[transition-state theory on HSE06-D3(BJ)//r²SCAN+rVV10] amorphous SiO2 with 4.1 OH per nm², (cyclopentadienyl)tris(dimethylamido)hafnium adsorbed on a full inhibitor layer of butanoic acid (bound by nPrCOOH + OH* → C4H7O2* + H2O; 3.4 per nm²), less one molecule per cell,, 1.45 nm² cell (remark: not checked against measurements; one patch of a glass that a learned potential made; the slab has a lower form; with estimated vibrations): Arrhenius activation energy of molecular desorption (250 °C) = 1.09 eV, log10 of the rate constant of molecular desorption in s⁻¹ (150 °C) = 6.1, log10 of the rate constant of molecular desorption in s⁻¹ (250 °C) = 8.6, log10 of the rate constant of molecular desorption in s⁻¹ (350 °C) = 10.3